Simulation summary

diamond-cubic Ge (space group Fd-3m), Cd on Ge's site, at the measured lattice, charge -2 by r²SCAN (remark: such values missed their lab check; one k-point can split like atoms by about 0.3 eV) => initial-state Ge 2p binding-energy shift from the perfect crystal (mean over 4 atoms 2.5 Å from the defect's centre) -1.09 eV, initial-state Ge 2p binding-energy shift from the perfect crystal (mean over 12 atoms 4.0 Å from the defect's centre) -0.49 eV